Calculated properties

(100) surface of silicon, initially bare with p(2×2) buckled dimers, after addition of 13.5 fluorine atoms per square nanometer, one impact of a neutral 25 eV Ne atom, 0° incidence (along the normal), aimed 0.1 Å from the top Si atom, passing an F 0.8 Å above the top at 1.30 Å and another F 0.6 Å above the top at 1.50 Å, slab temperature 0 K by r2SCAN molecular dynamics (remark: not checked against measurements; one trajectory, not a mean) → number of slab bonds broken and not re-formed between the remaining atoms after relaxation 3, number of bonds created between the surviving slab atoms after relaxation 2
(0001) surface of β-Si<sub>3</sub>N<sub>4</sub> bearing 6.0 NH<sub>2</sub> and 6.0 NH per nm², with 6.0 NH<sub>2</sub> per nm² replaced by Cl, one impact of a neutral 25 eV Ar atom, normal incidence, aimed 0.1 Å from the highest Si atom, on a line passing 1.00 Å from an Cl 1.7 Å above the top and 0.10 Å from an Si 0.1 Å below the top, slab at 0 K by r2SCAN molecular dynamics (remark: not checked against measurements; one trajectory, not a mean) → residual broken-bond count in the slab 0.00